First-principles data

ZrSSe, sheet, -1.5% biaxial strain in its plane / DFT-PBEsol / average electron effective mass 0.34 m₀
PbCdS2 [P3m1] / DFT-r2SCAN / average electron effective mass 0.42 m₀
TiSi2C3 [P3m1], -4.5% biaxial strain in the (0001) plane / DFT-PBE / average electron effective mass 0.64 m₀
Sr3ZrHfTiO9 [Amm2], +1.5% biaxial strain in the (100) plane, other dimensions held / DFT (LDA) (remark: doubtful: the result may have an error that comes from the set-up or the analysis) / average electron effective mass 0.65 m₀